First-principles data

r2SCAN meta-GGA predicts that nickel gold selenide (NiAuSe2) (P21/m, No. 11) has an E_form of -0.23 eV atom⁻¹.